Q: What does optB88-vdW//rev-vdW-DF2 give for the surface reaction MoCl2_ads → MoCl_ads + Cl_ads on Mo(110) with 7.1 × 10¹⁴ cm⁻² of preadsorbed N (1.12 nm² cell) (remark: the same calculation in rev-vdW-DF2 missed its lab check on clean surfaces' barriers; the layer rearranges into a higher form than its reference, and a lower one may exist; the saddle has no imaginary mode on a rigid slab)?
A: The forward barrier E_a,fwd, referenced to the adsorbed reactant is 0.01 eV and the activation energy of the reverse reaction from the separately adsorbed products is 0.25 eV.

Task: estimate the rev-vdW-DF2 result for CH4_ads → CH3_ads + H_ads on silicon-terminated TiSi2(111) with the C54 structure (remark: this method missed its lab check).
Answer: forward barrier E_a,fwd, referenced to the adsorbed reactant 1.38 eV and saddle-point energy with respect to the gaseous reactant 1.25 eV

Q: What does RPBE//rev-vdW-DF2 give for the reaction CHCHCHCHCHC* → CHCHCHCHC* + CH* on Al-terminated γ-TiAl(110)?
A: The forward barrier E_a,fwd, referenced to the adsorbed reactant is 0.72 eV.

Q: What does r²SCAN+rVV10//rev-vdW-DF2 give for the reaction Ru(cyclo[C(CH(CH3)2)CHCHC(CH2)CHCH])(chd)* → Ru(chd)* + cyclo[C(CH(CH3)2)CHCHC(CH2)CHCH]* on Ru(0001) (chd: 1,3-cyclohexadiene) (remark: the same calculation in rev-vdW-DF2 missed its lab check)?
A: The forward barrier E_a,fwd, referenced to the adsorbed reactant is 0.86 eV.

Q: What does r²SCAN+rVV10//rev-vdW-DF2 give for dissociation of adsorbed Al(CH3)3F into Al(CH3)3* and F* on Al-terminated Al3Ti(110) (remark: the same calculation in rev-vdW-DF2 missed its lab check)?
A: The forward barrier E_a,fwd, referenced to the adsorbed reactant is 0.82 eV.

Task: estimate the RPBE//rev-vdW-DF2 result for the dissociation step Mo(NH)F5(ad) → MoF5(ad) + NH(ad) on β-Mo2N(001) with mixed Mo/N termination.
Answer: forward barrier E_a,fwd, referenced to the adsorbed reactant 0.71 eV

Task: estimate the optB88-vdW//rev-vdW-DF2 result for the surface step cyclo[C(CHCH3)CHCHCHCH]* → cyclo[C(CHCH2)CHCHCHCH]* + H* on the Ru/Si-terminated CsCl-type RuSi(110) surface (remark: the same calculation in rev-vdW-DF2 missed its lab check).
Answer: forward barrier E_a,fwd, referenced to the adsorbed reactant 0.91 eV and saddle-point energy with respect to the gaseous reactant -0.69 eV

Q: What does r²SCAN+rVV10//rev-vdW-DF2 give for the reaction Co(CH3CH(CH3)NCHCNCH(CH3)CH3)(iPr-dad)* → Co(iPr-dad)* + CH3CH(CH3)NCHCNCH(CH3)CH3* on Si-terminated CoSi2(111) (iPr-dad: 1,4-diisopropyl-1,4-diazabutadiene) (remark: the same calculation in rev-vdW-DF2 missed its lab check; close to its periodic image, so may depend on the cell's size; the barrier may be too low, as DFT didn't follow the whole path; the barrier may be far too high, as the path may not begin at the reactant's lowest pose; DFT didn't follow the whole path)?
A: The forward barrier E_a,fwd, referenced to the adsorbed reactant is 0.90 eV.